formula  space group  method  remark  m_h* (harmonic average over directions) [m_e]
Ba2Sr2Hf3ZrO12  P4mm  DFT-PBEsol  doubtful  1.191